Simulation summary

Formula	Symmetry	System	Theory	Result
iron monoboride	P-6m2	-	DFT-HSE06	density of states within about 0.2 eV of the Fermi level 0.272 states/eV per atom; mean Fermi velocity 5.712 10⁵ m/s
ZrMoSi	Pnma	-	PET-OMat-S (machine-learned potential)	volume 17.0 Å³ per atom
HgPb₃S₃Se	Pmmm	-	PET-MAD-S 1.6 (machine-learned potential)	shear modulus (Hill average) 16.82 GPa; Young's modulus (Hill average) 45.86 GPa; Poisson's ratio (Hill average) 0.363; longitudinal speed of sound in a polycrystal 3.145 km/s; transverse speed of sound in a polycrystal 1.459 km/s; elastic Debye temperature 164.7 K
BeHg2SSe2	Cmc21	-	DFT-r2SCAN	bulk modulus 62 GPa
ordered LuW₀.₅Mo₀.₅	P4mm	-	MACE-MPA-0 (machine-learned potential)	lowest optical phonon at the zone centre (negative if imaginary) 55.04 cm⁻¹
Fe₇InN₂	P4/mmm	-	DFT-PBEsol	net magnetic moment 1.23 μB per atom
ordered ZnSn₀.₅Ge₀.₅N₂	Pmn2₁	under biaxial strain of +2.25% in the (010) plane	DFT-PBEsol	mean electron effective mass 0.08 electron masses
NbBSe	R-3m	-	optB88-vdW	density of states within about 0.2 eV of the Fermi level 0.248 states/eV per atom
Be4OsGe	F-43m	on the lattice of Be4FeGe	DFT-r2SCAN	mean distance to the nearest neighbour 2.217 Å; mean distance from the Os site to its 16 nearest neighbours 2.488 Å
ordered Hg₀.₁₂₅Cd₀.₃₇₅Zn₀.₅Te	R3m	shear strain of +2.4% between the [0001] and [1-100] directions	DFT-HSE06	calculated band gap 1.34 eV
C₅H₄O₃	P2₁/c	at p = 4 GPa	vdW-DF2	hole mass (harmonic mean over directions) 6.138 m_e
Fe3Co4Sn2	P-3m1	-	DFT-HSE06	volume 13.6 Å³ per atom